enol-form 1,1,1,5,5,5-hexafluoroacetylacetone on bare GaN(10-10), non-dissociative adsorption, θ = 1.01 nm⁻² / RPBE-D3//r2SCAN+rVV10 (remark: not checked against measurements; at best metastable, as a reacted form is lower in r2SCAN+rVV10) / adsorption energy (negative if bound): -1.99 eV
RuCl2(CO)3 adsorbed on Al-terminated RuAl(100) precovered with 5.6 CH3 per nm², 1.07 nm² cell / rev-vdW-DF2 (remark: this method missed its lab check on clean surfaces; the layer rearranges into a higher form than its reference, and a lower one may exist) / adsorption energy (negative if bound): -2.73 eV